DFT results

With BEEF-vdW, we obtain for tetragonal yttrium platinum sulfide (Y5PtS4) (I4/mmm) an average DOS within approximately ±0.4 eV of the Fermi level of 0.515 states/eV per atom.

Calculations on monoclinic TaNb5C3Se6 (Cm) with HSE06+D3(BJ) yield a calculated band gap of 0.00 eV.